Simulation summary

Calculations on O2(ad) → 2 O(ad) on Ru(0001) (EtCp precoverage: 1.9 nm⁻²) (surface cell area 1.59 nm²) with harmonic transition-state theory on r2SCAN+rVV10//rev-vdW-DF2 (remark: the same calculation in rev-vdW-DF2 missed its lab check on clean surfaces' barriers; an adsorbed state may be short-lived; no saddle, as the path falls straight to the products) yield a log10 of the forward rate constant in s⁻¹ (200 °C) of 13.0, a log10 of the forward rate constant in s⁻¹ (300 °C) of 13.1 and a log10 of the forward rate constant in s⁻¹ (400 °C) of 13.1.

Calculations on the gas-phase dissociative ionization e⁻ + SnMe3(NC4H8) → SnMe3 + NC4H8⁺ (rearranged) + 2 e⁻ (ligand: pyrrolidino) with B2GP-PLYP-D3(BJ)//ωB97X-D3(BJ) (remark: not checked against measurements) yield a thermochemical threshold energy at 0 K of 7.94 eV.

Calculations on gaseous VOBr⁻ (quartet, anion of: bromooxovanadium) with B2GP-PLYP-D3(BJ)//ωB97X-D3(BJ) (remark: the doublet is spin-contaminated, so the true gap may differ much) yield an electronic energy of the doublet relative to the quartet of 0.47 eV.

Calculations on the gas-phase dissociative ionization e⁻ + CoMe(CO)2 → Co(CO)2 + CH3⁺ + 2 e⁻ with B2GP-PLYP-D3(BJ)//ωB97X-D3(BJ) (remark: not checked against measurements; the double hybrid and the other functionals disagree; spin-contaminated) yield a thermochemical threshold energy at 0 K of 10.70 eV.

With transition-state theory on r2SCAN+rVV10, we obtain for the reaction NH2* + AcOH → OAc* + NH3 (AcOH = acetic acid) on AlN(0001) with 3/4 ML NH2 and 1/4 ML NH3 on the top-layer Al atoms (lateral cell area 1.00 nm², under 10 Pa of gas) (remark: this method missed its lab check on sticking probabilities; a lower path may exist; the polar slab has an unscreened field; with estimated vibrations) a log10 of the prefactor of the reaction from the adsorbed state in s⁻¹ (250 °C) of 12.2 and a log10 of the rate constant of the reaction from the adsorbed state in s⁻¹ (250 °C) of -14.6.

Calculations on HN(CH3)2* → CH3NHCH2* + H* on Mo(110) with optB88-vdW//rev-vdW-DF2 (remark: not checked against measurements) yield a reaction energy (each species adsorbed separately) of -0.55 eV.

With PBE0-D3(BJ)//ωB97X-D3(BJ), we obtain for the gas-phase dissociation Hnacnac → CH3NC(CH3)CHC(CH3)NH + CH3 (parent molecule: N,N'-dimethyl-2,4-pentanediimine (enamine)) (remark: not checked against measurements) a bond dissociation energy at 0 K of 3.12 eV.

Calculations on CH3CHCH2* → CH2CHCH2* + H* on Al/Ni-terminated NiAl(110) with harmonic transition-state theory on RPBE//rev-vdW-DF2 yield a log10 of the backward rate constant in s⁻¹ (300 °C, per site at unit coverages) of 7.0 and a log10 of the reaction probability per collision from the gas (300 °C) of -16.1.

With r2SCAN+rVV10//rev-vdW-DF2, we obtain for Rh(C2H5)(CO)2* → Rh(C2H4)(CO)2* + H* on Rh(111) (remark: the same calculation in rev-vdW-DF2 missed its lab check; the slab's lower magnetic state isn't used; further bonds break past the saddle) an activation barrier from the adsorbed reactant of 0.46 eV.

With ωB97M-V//ωB97X-D3(BJ), we obtain for gaseous SiFClBr2 (name: dibromochlorofluorosilane) (remark: not checked against measurements) an adiabatic electron affinity of 0.98 eV and an anion vertical detachment energy of 2.84 eV.

Calculations on Si on Sb's site in zinc-blende GaSb (F-43m) (charge -1, no free-carrier scattering, 1e20 defects/cm³) with PBEsol (partly with r2SCAN force constants) + T-matrix and Boltzmann transport (remark: the same calculation in r2SCAN missed its lab check on dopants that give free carriers; the host's gap nearly or wholly closes in this functional) yield a lattice thermal conductivity at 300 K (with only the defect's mass change) of 23.4 W/(m K).

With rev-vdW-DF2//r2SCAN+rVV10, we obtain for the reaction Te (adatom) + Si (top layer) → Te (top layer) + Si (adatom) (incorporation of an adatom) on bare Si(001)-2×1 surface (2.36 nm² surface cell) (remark: not checked against measurements) an incorporation energy (negative if favourable) of 0.32 eV.

With ωB97M-V/SMD//B3LYP-D4, we obtain for the second transition state in the aqueous cleavage of the Si-N bond of Si(OSiH3)3-NHSiH3 (a cluster model of silicon oxynitride) by HF2⁻ (3 further explicit waters, etchant at 1 mol/L, associative path; at this point: H transfer) a Si-N Wiberg bond order (bond to the leaving group) of 0.61, an intrinsic atomic orbital charge on the central Si of 1.86 e and an intrinsic atomic orbital charge on the leaving N of -1.05 e.

With r²SCAN, we obtain for wurtzite GaN containing 16.7 at.% lutetium relative to total cations ((0001) film, -2% epitaxial strain, one Ga40Lu8N48 SQS supercell, single-domain state) (remark: not checked against measurements) an elastic constant C11 of 324 GPa, an elastic constant C12 of 153 GPa, an elastic constant C13 of 120 GPa, an elastic constant C33 of 334 GPa and an elastic constant C44 of 73 GPa.

With transition-state theory on rev-vdW-DF2//r2SCAN+rVV10, we obtain for the reaction Mo(CO)6 → Mo(CO)5* + CO at a full inhibitor layer of pivalic acid (bound by tBuCOOH + OH* → C5H9O2* + H2O; 2.8 per nm²) on amorphous SiO2 surface bearing 4.1 OH groups per nm² (lateral cell area 1.45 nm², under 10 Pa of gas) (remark: not checked against measurements; one patch of a glass that a learned potential made; the slab has a lower form; with estimated vibrations) a log10 of the rate constant of the reaction from the adsorbed state in s⁻¹ (250 °C) of -9.1.

With optB88-vdW//rev-vdW-DF2, we obtain for the reaction CH3CH2CH3* → CH3CH2CH2* + H* on Si-terminated TiSi(210) (axes b < c < a) (remark: not checked against measurements) a reaction energy (each species adsorbed separately) of 0.52 eV.

With scalar-relativistic r2SCAN, we obtain for a two-atom system of uncharged N and Al in free space (lowest electronic state found, head-on collision, vs. center-of-mass energy) (remark: not checked against measurements) a distance of closest approach (at 1 eV) of 1.347 Å, a distance of closest approach (at 3 eV) of 1.279 Å, a distance of closest approach (at 10 eV) of 1.142 Å, a distance of closest approach (at 30 eV) of 0.947 Å, a distance of closest approach (at 100 eV) of 0.675 Å and a distance of closest approach (at 300 eV) of 0.4726 Å.

With transition-state theory on r2SCAN+rVV10, we obtain for the reaction O-H* + Mo(PhEt)2 → O-Mo(PhEt)(PhEt·H)* (Mo(PhEt)2 = bis(ethylbenzene)molybdenum) at a full inhibitor layer of acetic acid (bound by AcOH + OH* → C2H3O2* + H2O; 5.4 per nm²), less one molecule per cell, on amorphous Al2O3 surface bearing 7.2 OH groups per nm² (lateral cell area 1.11 nm², under 10 Pa of gas) (remark: not checked against measurements; a surface atom is drawn up, over an unknown barrier; an unconfirmed saddle; one patch of a glass that a learned potential made; the reference layer relaxed to a lower form; the slab has a lower form; with estimated vibrations) a log10 of the prefactor of the reaction from the adsorbed state in s⁻¹ (250 °C) of 12.2 and a log10 of the rate constant of the reaction from the adsorbed state in s⁻¹ (250 °C) of -12.2.

Calculations on a two-atom system of uncharged Ne and Xe in free space (lowest-energy state found, with respect to the isolated atoms) with scalar-relativistic CCSD(T) (remark: the same calculation in r2SCAN missed its lab check on noble gases' repulsion below 80 eV) yield an interaction energy (2 Å apart) of 3.385 eV, an interaction energy (2.2 Å apart) of 1.730 eV, an interaction energy (2.4 Å apart) of 0.859 eV, an interaction energy (2.6 Å apart) of 0.413 eV, an interaction energy (2.8 Å apart) of 0.190 eV and an interaction energy (3 Å apart) of 0.082 eV.

With r2SCAN-D4//ωB97X-D3(BJ), we obtain for the gas-phase dissociative electron attachment e⁻ + SnMe3(NC4H8) → SnMe3 + NC4H8⁻ (ligand: pyrrolidino) (remark: not checked against measurements) a thermochemical threshold energy at 0 K of 1.94 eV.

Calculations on the SbO2 + Br⁻ channel of DEA to gaseous SbO2Br with r2SCAN-D4//ωB97X-D3(BJ) (remark: not checked against measurements) yield a thermochemical threshold energy at 0 K of -1.23 eV.

With DFT-LDA, we obtain for t-HfO2:Eu (P42/nmc) with 12.5% Eu on the cation sublattice and 3.12% charge-compensating V_O on the O sublattice (relaxed lattice parameters and positions (zero stress), one Hf28Eu4O62 SQS, no configurational averaging) (remark: not checked against measurements; the tetragonal cell is distorted, and is tetragonal only on average; 4f levels left out) a calculated band gap (counting any defect levels) of 4.21 eV.

Calculations on gaseous SiH3(iPr-amd) (name: (N,N'-diisopropylacetamidinato)silane) with binary-encounter-Bethe (BEB) theory on Hartree-Fock orbitals with an ωB97M-V threshold (remark: not checked against measurements) yield a peak total electron-impact ionization cross section of 28.0 Å² and an electron energy at the peak of the ionization cross section of 76 eV.

With rev-vdW-DF2//r2SCAN+rVV10, we obtain for the reaction OH* + MeSO3H → O3SMe* + H2O (surface group's replacement) on hydroxyl-covered (0001) face of hexagonal La2O3 with an areal density of 10.0 OH nm⁻² (1.20 nm² surface cell) (remark: not checked against measurements; no saddle was found; the product isn't quite the equation's) an overall barrier (largest rise from any state to a later one, desorption included) of 0.21 eV.

Calculations on the reaction Y-O + H2O → Y-OH + H-O of one molecule with one Y-O bond in amorphous phase of Y2Si2O7 (for one 2.32 Å bond chosen for a low-energy transition state, attacked Y bonded to 8 O, leaving O bonded to 1 Si and 2 Y at 100° and 163° to that bond) with r2SCAN+rVV10 (remark: this method missed its lab check on reaction energies; a learned potential made the glass; other bonds change too; the search is unsure in glasses with a metal; the attacked bond doesn't fully break) yield a reaction energy (from the free gas and the empty glass, negative if favourable) of -1.49 eV.

With PBE0-D3(BJ) on r2SCAN+rVV10 geometries, we obtain for the reaction Si-N + HF → Si-F + H-N of one molecule with one Si-N bond in amorphous phase of Si4O5N2 (one representative scissile bond of 1.71 Å making angles of 113° and 119° at N, first shells: 1 O and 3 N around the attacked Si, 3 Si around the leaving N) (remark: a learned potential made the glass) a calculated gap of the cell at Γ (before the molecule comes) of 6.73 eV and a calculated gap of the cell at Γ (with the molecule beside it, before it reacts) of 6.70 eV.

With r2SCAN ΔSCF on r2SCAN+rVV10 geometries, we obtain for a C atom (in CHF2; bonded to H and 2 F, and to O of the surface) of reacted CF2 (turned into CHF2 (with H from the slab, on O)) on Si(100)-(2×1), with one OH and one H on each dimer, and every OH on the same side of the row (coverage 0.85 per nm²) (remark: not checked against measurements; other products may be lower; less sure, as electrons probably drifted into a level that the hole pulls down) a core-level C 1s binding-energy shift (relative to C bonded to 2 F in gaseous CF2) of -2.81 eV and a final-state (screening) part of the C 1s shift (relative to C bonded to 2 F in gaseous CF2) of -2.79 eV.

Calculations on one Ir atom on free-standing monolayer 1H-MoS2 with three empty S columns about one ring (where it lands, in a periodic sheet of 75 atoms) with HSE06+rVV10 on r2SCAN+rVV10 geometries yield a highest filled level relative to the vacuum (on the atom's side) of -5.88 eV and a lowest empty level relative to the vacuum (on the atom's side) of -5.08 eV.

Calculations on the reaction O-H* + MoO2Cl2 → O-MoO2Cl* + HCl at a full inhibitor layer of butylphosphonic acid (bound by BuPO3H2 + OH* → PC4H10O3* + H2O; 3.3 per nm²), less one molecule per cell, on amorphous HfO2 surface bearing 6.7 OH groups per nm² (lateral cell area 1.19 nm², under 10 Pa of gas) with transition-state theory on rev-vdW-DF2//r2SCAN+rVV10 (remark: not checked against measurements; one patch of a glass that a learned potential made; with estimated vibrations) yield a Arrhenius activation energy of the reaction from the adsorbed state (400 °C) of 0.77 eV, a log10 of the rate constant of the reaction from the adsorbed state in s⁻¹ (400 °C) of 7.4, a log10 of the reverse rate constant in s⁻¹ (400 °C) of 10.8 and a log10 of the reaction probability per collision (400 °C) of -5.0.

With r2SCAN+rVV10, we obtain for one Si atom on free-standing graphene with a divacancy (at its landing spot on the sheet) a distance from the sheet's mid-plane of 1.64 Å, a Bader charge of Si of 1.14 e, a magnetic moment in the PAW sphere of Si of 0.00 μB, a shortest distance from the guest Si to the sheet's C of 2.11 Å, a largest displacement of an atom of the sheet of 0.21 Å and a net spin moment of 0.00 μB.

Calculations on the 20 O atoms (those within 4 Å of the defect) at an O vacancy holding one H (charge -1; as H on metal; the missing O was bonded to 2 In, 1 Ga and 1 Zn; nearest metals Zn at 1.8 Å, In at 1.8 Å, Zn at 2.5 Å, In at 2.7 Å and In at 3.5 Å) in In-Ga-Zn oxide (amorphous, 4:1:1 metal atomic ratio) with r²SCAN (remark: not checked against measurements; a learned potential made the glass; it may ionize in a larger cell; metals trap two of the electrons, and in HSE06 such forms are almost never as stable as charge +1; without the cell's charged background, about 0.2 eV higher per unit of positive charge) yield a mean initial-state O 1s binding-energy shift (relative to the same atoms without the defect) of -0.02 eV.

Calculations on rock-salt GaN doped with 16.7 at.% Yb (cation basis) (relaxed lattice parameters and positions (zero stress), one Ga40Yb8N48 SQS, no configurational averaging) with HSE06 on r2SCAN+rVV10 geometries (remark: the same calculation in r2SCAN+rVV10 missed its lab check) yield an energy relative to the wurtzite phase of 700.1 meV per formula unit.